- the reaction Si2Cl6* → 2 SiCl3* on Si-terminated CoSi2(111) precovered with 3.4 (Cp) per nm², 1.49 nm² cell: rev-vdW-DF2 (remark: the layer rearranges into a higher form than its reference, and a lower one may exist; the search may have missed a lower arrangement of the layer; the barrier may be too low, as DFT didn't follow the whole path; DFT didn't follow the whole path) d(Si–Si) at the saddle point for the bond being cleaved 3.04 Å, imaginary frequency of the transition state (magnitude, rigid slab) 79 cm^-1, q_ads(TS), net Bader charge -1.06 e, ΔZPE‡ (forward) -0.05 eV